First-principles data

According to rev-vdW-DF2, Ti(CH3)Cl3 adsorbed on Al-terminated γ-TiAl(110) precovered with 3.7 CH3CH(CH2)CH3 per nm² (surface cell area 1.37 nm²) (remark: the layer rearranges into a higher form than its reference, and a lower one may exist; may include a further rebuilding of the surface) has a shortest bond from adsorbate Ti to surface Ti of 2.70 Å, a shortest bond from adsorbate Ti to surface Al of 2.78 Å, a shortest bond from adsorbate C to surface Al of 2.21 Å, a shortest bond from adsorbate Cl to surface Al of 2.33 Å, a Ti-C bond length within the adsorbate of 2.20 Å and a longest C-H bond length within the adsorbate of 1.12 Å.